First-principles data

| Compound | System | Method | Remark | Harmonic frequency [cm-1] |
|---|---|---|---|---|
| Q³ α-cristobalite SiO2(101) surface (4.9 SiOH nm⁻²) | gain peak (mostly the rock of CH3 bonded to O) in the infrared difference spectrum (after less before, reacting groups only, field normal to the surface, 20 cm-1 line width) of the step O-H* + Hf(MeCp)2Me(OMe) → O-Hf(MeCp)Me(OMe)* + MeCpH, simulation cell of 1.6 nm² | r2SCAN+rVV10 | such values missed their lab check in r2SCAN+rVV10; the product may have lower forms | 1183 |